- rocksalt magnesium monosulfide, O incorporated on the S sublattice: r2SCAN with HSE06 band edges number of unpaired electrons (q = +1) 1, number of unpaired electrons (q = 0) 0.00
- ZnCr$_2$Te$_4$ (space group Fd-3m), (100) facet, Zn-terminated, with 2 Te beneath: r2SCAN+rVV10 work function φ 4.8 eV
- Ruddlesden-Popper Ba$_2$ZrO$_4$ (space group I4/mmm), F incorporated on the O sublattice, at (0, 0, 0.16) on a 4e lattice site: HSE06 (remark: further charges may be stable) (+1/0) charge transition level above the VBM 4.60 eV, (+1/0) charge transition level below the CBM 0.00 eV
- ScTiSbO$_6$ (space group P-31c), Cr incorporated on the Sc sublattice, in the growth environment that most promotes this defect: r2SCAN with HSE06 band edges formation energy E$_f$ of the defect with charge +3 for a Fermi level at the top of the valence band -2.76 eV, formation energy E$_f$ of the defect with charge +2 for a Fermi level at the top of the valence band -1.71 eV, formation energy E$_f$ of the defect with charge +1 for a Fermi level at the top of the valence band -0.62 eV, formation energy E$_f$ of the defect with charge 0 for a Fermi level at the top of the valence band 0.86 eV, formation energy E$_f$ of the defect with charge -1 for a Fermi level at the top of the valence band 4.75 eV
- ZnTi$_6$N$_4$ (space group Cmcm), (130) facet, terminated by half a layer of Zn, with 3 Ti beneath: r²SCAN surface energy σ 1.8 J m-2
- Ca$_5$MgIn$_6$ (space group Immm), (100) facet, Ca$_5$MgIn$_6$-terminated, with Ca$_5$MgIn$_6$ beneath: r²SCAN work function φ 3.5 eV
- Ti$_2$FeSi$_2$ (space group C2/m), (20-1) facet, Ti-terminated, with Si, Ti and Si beneath: r²SCAN m$_{loc}$ of the uppermost Fe sites 1.66 μB
- lutetium orthotantalate (space group I4$_1$/a), Zr incorporated on the Lu sublattice, in the growth environment that most promotes this defect: r2SCAN with HSE06 band edges formation energy E$_f$ of the defect with charge +1 for a Fermi level at the top of the valence band -4.12 eV, formation energy E$_f$ of the defect with charge 0 for a Fermi level at the top of the valence band 0.82 eV, formation energy E$_f$ of the defect with charge -1 for a Fermi level at the top of the valence band 6.74 eV
- ordered Hf$_{0.5}$Zr$_{0.5}$O$_2$ (space group Pc), Sr incorporated on the Hf sublattice neighboring W incorporated on the Hf sublattice, atomically ordered alloy: HSE06 (remark: some electrons of Sr_Hf–W_Hf(-6) may be the host's own; Sr_Hf–W_Hf(-6) may not be converged; some electrons of W_Hf(-6) may be the host's own; W_Hf(-6) may not be converged; the host may rearrange around W_Hf(-6)) binding energy of the complex (positive means attraction) for E$_F$ at the CBM -0.66 eV
- spinel trigermanium tetranitride, antisite N on the Ge sublattice, at (0.12, 0.12, 0.12), Wyckoff 8a: r2SCAN with HSE06 band edges (remark: further charges may be stable) ZPL position for hole capture by a center of charge -1 1.78 eV, relaxation energy for hole capture in charge state -1 0.39 eV, mean phonon energy ħω for hole capture at q = -1 81 meV, classical hole capture barrier from the configuration coordinate diagram (initial charge -1) 1.26 eV, PL peak position for radiative hole capture by the -1 charge state 1.40 eV, spectral width of the emission at T = 300 K (h⁺ capture, initial q = -1) 0.44 eV
- ZrP2O7 (space group Pnnm), Sc on Zr's site: r2SCAN with HSE06 band edges (remark: further charges may be stable; The perfect crystal gains by a distortion that a defect or a carrier set off in another calculation, so it is probably unstable at 0 K, and these numbers are for the undistorted form) number of unpaired electrons (q = 0) 1, number of unpaired electrons (q = -1) 0.00
- Zr$_6$TiBi$_2$ (space group P-62m), (0001) facet, Zr$_3$Bi$_2$-terminated, with Zr$_3$Ti beneath and, on the other side, Zr$_3$Ti-terminated, with Zr$_3$Bi$_2$ beneath: r²SCAN surface energy averaged over both terminations 1.71 J m-2, half the trace of the mean surface stress tensor (tensile positive) 1.2 N/m
- monoclinic hafnium(IV) oxide, Si incorporated on the Hf sublattice neighboring Ti incorporated on the Hf sublattice: r²SCAN (remark: some electrons of Si_Hf–Ti_Hf(-3) may be the host's own; Si_Hf–Ti_Hf(-4) may not be converged) (−3/−4) charge transition level above the VBM 4.83 eV
- Mg2Cd2TeSe3 (space group C2), In on Cd's site: r2SCAN+rVV10 with HSE06 band edges (remark: further charges may be stable) number of unpaired electrons (q = +1) 0.00, number of unpaired electrons (q = 0) 1
- RbIn$_3$S$_5$ (space group P2/m), (100) facet, terminated by half a layer of S, with S and InS beneath, from the bulk band edges: r2SCAN+rVV10 electron affinity 4.7 eV
- Co2Si-type distrontium germanide, (101) facet, Sr-terminated, with SrGe beneath, from the bulk band edges: r²SCAN ionization potential (IP) 2.4 eV
- HgAs2 (space group C2/m): r2SCAN+rVV10 computed electronic band gap of a single layer 0.85 eV, computed lowest single-layer direct bandgap 1.93 eV, computed single-layer band gap including spin-orbit interaction 0.85 eV
- LaLu$_x$Sc$_{1-x}$O$_3$ (x = 0.625) (space group Pnma), random solid solution: HSE06 computed E$_g$ 6.0 eV
- Ti$_3$NiIr$_2$GaAl$_2$ (space group Amm2), (011) facet, TiNiAl-terminated, with Al beneath and, on the other side, Ga-terminated, with Ir beneath: r²SCAN surface energy averaged over both terminations 2.36 J m-2, half the trace of the mean surface stress tensor (tensile positive) 2.3 N/m
- erbium pyrogermanate (Er$_2$Ge$_2$O$_7$), interstitial H atom: HSE06 (remark: 4f levels left out) (+1/−1) charge transition level above the VBM 4.39 eV, (+1/−1) charge transition level below the CBM 1.38 eV
- LaCuS2 (space group P21/c), (11-1) surface, ending in S over Cu: r²SCAN displacement of surface sulfur atoms away from the middle of the slab -0.13 angstrom
- Ag$_2$PdSnF$_8$ (space group P-1), (100) facet, Ag-terminated, with F beneath, from the bulk band edges: r²SCAN ionization potential (IP) 6.7 eV
- SrPdPtBi$_2$ (space group P2$_1$/m), (100) facet, Bi-terminated, with SrPdBi beneath: r2SCAN+rVV10 isotropic surface stress f (tensile positive) 1.3 N/m
- SrV6O11 (space group P63/mmc), (10-11) surface, ending in half a plane of O over V and, on the other side, ending in half a plane of O over V and VO4: r²SCAN surface energy averaged over both terminations 1.36 J m-2, half the trace of the mean surface stress tensor (tensile positive) 0.4 N/m